Simulation summary

Calculations on Fe(H₂PO₄)₃ (space group No. 167) with HSE06 yield a calculated E_g (direct) of 4.39 eV.
Calculations on Ca₆AsN₂I₃ (space group No. 12) with r²SCAN+rVV10 yield a calculated E_g (direct) of 2.32 eV and a calculated E_g^SOC of 2.29 eV.
With GW (G0W0@r²SCAN), we obtain for CaGaO(BO₃) (space group No. 37) a calculated E_g (direct) of 7.21 eV, a VBM quasiparticle weight Z of 0.79, a quasiparticle residue at the bottom of the conduction band of 0.86, a calculated E_g^SOC of 7.12 eV and a calculated lowest direct energy gap with spin–orbit effects of 7.21 eV.
With r²SCAN, we obtain for Mg₂NF (space group No. 166) a calculated E_g (direct) of 1.32 eV.
With HSE06, we obtain for SrMgV(PO₄)₂ (space group No. 2) a calculated E_g (direct) of 3.78 eV.
Calculations on VSeI (space group No. 119) with HSE06 yield a calculated E_g (direct) of 1.48 eV and a calculated E_g^SOC of 1.48 eV.
With HSE06, we obtain for Ba₄CoRe₂O₁₂ (space group No. 166) a calculated E_g (direct) of 2.56 eV and a calculated E_g^SOC of 2.47 eV.
Calculations on Ba₂S₃ (space group No. 109) with HSE06 yield a calculated E_g (direct) of 2.57 eV and a calculated E_g^SOC of 2.57 eV.
Calculations on CsAlP₂SeS₆ (space group No. 5) with HSE06 yield a calculated E_g (direct) of 3.61 eV and a calculated E_g^SOC of 3.52 eV.
With HSE06, we obtain for C₁₂H₁₂O₆P₂ (space group No. 14) a calculated E_g (direct) of 3.89 eV and a calculated E_g^SOC of 3.83 eV.
With HSE06, we obtain for Ca₃Ga₂Sb₄ (space group No. 15) a calculated E_g (direct) of 0.38 eV, a calculated E_g^SOC of 0.19 eV and a calculated lowest direct energy gap with spin–orbit effects of 0.29 eV.
With HSE06, we obtain for AsP₂O₇ (space group No. 1) a calculated E_g (direct) of 4.20 eV and a calculated E_g^SOC of 4.20 eV.
Calculations on Na3Er2TmO6 (space group C2/m) with HSE06 (remark: 4f levels left out) yield a calculated E_g (direct) of 5.89 eV.
With HSE06, we obtain for Cs₃Pb₂I₂Br₅ (space group No. 139) a calculated E_g (direct) of 2.52 eV, a calculated E_g^SOC of 1.54 eV and a calculated lowest direct energy gap with spin–orbit effects of 1.54 eV.
Calculations on NpCl4 (space group C2/m) with HSE06 yield a calculated E_g (direct) of 2.85 eV.
With HSE06, we obtain for AgAuNb₂S₄ (space group No. 164) a calculated E_g (direct) of 1.06 eV, a calculated E_g^SOC of 0.09 eV and a calculated lowest direct energy gap with spin–orbit effects of 1.06 eV.
With GW (G0W0@r²SCAN), we obtain for niobium oxytriiodide (space group No. 5) a calculated E_g (direct) of 2.02 eV, a VBM quasiparticle weight Z of 0.74, a quasiparticle residue at the bottom of the conduction band of 0.71, a calculated E_g^SOC of 1.90 eV and a calculated lowest direct energy gap with spin–orbit effects of 1.95 eV.
With HSE06, we obtain for RbKFe₂Br₈ (space group No. 2) a calculated E_g (direct) of 3.05 eV.
With r²SCAN+U, we obtain for Li₂AgCuF₆ (space group No. 14) a calculated E_g (direct) of 1.35 eV.
With HSE06, we obtain for CsSrSmCl6 (space group P-31c) (remark: 4f levels left out) a calculated E_g (direct) of 6.82 eV.
With HSE06, we obtain for CaCuScSe₃ (space group No. 11) a calculated E_g (direct) of 1.26 eV and a calculated E_g^SOC of 1.22 eV.
Calculations on Rb₂KScH₆ (space group No. 225) with HSE06 yield a calculated E_g (direct) of 4.28 eV and a calculated E_g^SOC of 4.28 eV.
With HSE06, we obtain for Sr₂CrPaS₆ (space group No. 14) a calculated E_g (direct) of 2.57 eV and a calculated E_g^SOC of 2.39 eV.
With HSE06, we obtain for RbNaZrCl₆ (space group No. 163) a calculated E_g (direct) of 5.21 eV and a calculated E_g^SOC of 5.17 eV.
With HSE06, we obtain for Ca₂MgP₂ (space group No. 36) a calculated E_g (direct) of 2.39 eV and a calculated E_g^SOC of 2.11 eV.
Calculations on C₁₀H₄I₂O₃ (space group No. 2) with r²SCAN+rVV10 yield a calculated E_g (direct) of 2.34 eV and a calculated E_g^SOC of 2.19 eV.
With HSE06, we obtain for tetragonal LaOCl (space group P4/nmm) a calculated E_g (direct) of 5.70 eV and a calculated E_g^SOC of 5.66 eV.
With r²SCAN+U, we obtain for NaPu(HF₂)₂F₂ (space group No. 14) a calculated E_g (direct) of 2.03 eV and a calculated E_g^SOC of 1.82 eV.
With HSE06, we obtain for Rb₂NaCrBr₆ (space group No. 225) a calculated E_g (direct) of 2.76 eV.
Calculations on CsPdUS₃ (space group No. 63) with r²SCAN+rVV10 yield a calculated E_g (direct) of 0.55 eV and a calculated E_g^SOC of 0.30 eV.
Calculations on Fr2HgPo2 (space group C2/m) with HSE06 yield a calculated E_g (direct) of 1.86 eV, a calculated E_g^SOC of 0.96 eV and a calculated lowest direct energy gap with spin–orbit effects of 1.28 eV.
Calculations on Ba₂Tb₂Cu₂Ti₂O₁₁ (space group No. 123) with HSE06 (remark: 4f levels left out) yield a calculated E_g (direct) of 3.37 eV.